Computed values

Crystal, Space group, Case, observed, Method, Calculated band gap [eV]
NiRb₂Te₂, "Immm, No. 71", -, -, HSEsol, 1.30
HfZr2SiO8, Pm, -, -, DFT-PBE, 2.82
K₂NiO₂, "I4/mmm, No. 139", -, -, HSE03, 3.28
beta-quartz O₂Si, -, +2% biaxial strain in the (0001) plane, "unstrained O2Si (quartz, P3121): band gap = 9.0 eV (approximate)", WC, 5.67